First-principles data

Y3Sc2Cu3 (space group Immm, No. 71)
functional: r2SCAN
bulk modulus: 68 GPa

LaMg2Si2 (space group I4/mmm, No. 139)
functional: r2SCAN
unscreened plasma energy of free electrons: 4.66 eV
least unscreened plasma energy over polarisations: 3.28 eV
lowest plasmon: 13.51 eV
sunlight absorbed by an opaque piece: 46 %
daylight through a 10 nm film: 26 %
width of hyperbolic range: 0.00 eV

LiPO3 (space group P2_1/c, No. 14)
functional: HSE06
calculated band gap: 7.64 eV

Rb5Co2O4 (space group P-1)
functional: r2SCAN
elastic constant (C11): 43.5 GPa
elastic constant (C12): 25.6 GPa
elastic constant (C13): 27.6 GPa
elastic constant (C22): 47.3 GPa
elastic constant (C23): 14.0 GPa
elastic constant (C33): 36.9 GPa

Mn3OF8 (space group Cc, No. 9)
functional: r2SCAN+U
hole mass (at 22° from [10−1]): 3.5 m_e
hole mass (at 3° from [101]): 8.0 m_e
hole mass (along b): 8.8 m_e

Sc2Nb2C3 (space group C2/m, No. 12)
functional: r2SCAN
shear modulus: 122 GPa
Young's modulus: 293 GPa
Poisson ratio: 0.20
density: 5.41 g/cm³
hydrostatic bulk modulus: 159 GPa
universal anisotropy index: 0.37

YCu3(OH)6Cl3 (space group P-3m1)
functional: HSE06
calculated least direct gap: 4.00 eV

Ba8RhPt2Zn (space group P2/m, No. 10)
functional: r2SCAN
net magnetic moment: 0.02 μB/atom

ThIr2Zn2 (space group P4/mmm)
functional: r2SCAN
colour CIELAB (L*): 82
colour CIELAB (a*): -2
colour CIELAB (b*): 8
colour CIELAB (C*): 9

In4Ge (space group C2/m, No. 12)
functional: r2SCAN
permittivity at 633 nm (ε1): -35
permittivity at 633 nm (ε2): 27

TlBi(SO4)2 (space group R-3)
functional: r2SCAN
mean Bader charge (Tl): 0.89 e
mean Bader charge (Bi): 2.20 e
mean Bader charge (S): 4.06 e
mean Bader charge (O): -1.40 e

Sc4CTe2S (space group P2/m, No. 10)
functional: r2SCAN
mean Bader charge (Sc): 1.63 e
mean Bader charge (C): -2.35 e
mean Bader charge (Te): -1.27 e
mean Bader charge (S): -1.61 e

Sc5Zr4N10 (space group C2/m, No. 12)
functional: r2SCAN
states at the Fermi level: 0.12 per eV per atom

Al5As2PSe3 (space group Pmm2, No. 25)
functional: r2SCAN shifted to the HSE06 gap
refractive index at long wavelengths: 2.55
electronic permittivity: 6.51
refractive index at 589 nm: 2.71
birefringence at long wavelengths: 0.023
birefringence at 589 nm: 0.026
onset of direct absorption at 1 per μm: 3.41 eV

Rh4Pd2In2C (space group P4/mmm, No. 123)
functional: r2SCAN
elastic constant (C11): 302 GPa
elastic constant (C12): 129 GPa
elastic constant (C13): 162 GPa
elastic constant (C33): 241 GPa
elastic constant (C44): 89.3 GPa
elastic constant (C66): 58.2 GPa

Ir2MoSi (space group P4/mmm, No. 123)
functional: r2SCAN
nearest neighbours (Ir–Si): 2.48 Å
nearest neighbours (Mo–Mo): 2.81 Å